Calculated properties

Task: estimate the optB88-vdW//rev-vdW-DF2 result for decomposition of adsorbed CCHCHCHCCHCHC to adsorbed CHCHCHC and adsorbed CCHCHC on Rh(111) with 3.0 preadsorbed I atoms per nm² (slab cell with a surface area of 1.01 nm²) (remark: not checked against measurements).
Answer: reaction energy (each species adsorbed separately) -0.11 eV

Q: What does r2SCAN give for an O atom (bonded to 1 In, 2 Ga and 1 Zn; 2.46 Å from the defect) at an O vacancy holding one H (charge +1; as H on metal; the missing O was bonded to 2 In, 1 Ga and 1 Zn; nearest metals In at 1.8 Å, Zn at 2.2 Å, Ga at 2.2 Å, In at 2.5 Å and Zn at 3.4 Å) in non-crystalline In–Ga–Zn oxide with [In]:[Ga]:[Zn] = 1:3:6 (remark: such values missed their lab check; a learned potential made the glass; includes a lasting rearrangement of the glass; the sign means little, as η is near 1)?
A: The quadrupole coupling C_Q of ¹⁷O is 2.77 MHz and the field-gradient asymmetry η is 0.90.